MS-B86bl run on Y3Pd2Hg4 [C2/m, #12] finished: N(E) within ~0.2 eV of EF = 0.496 states/eV per atom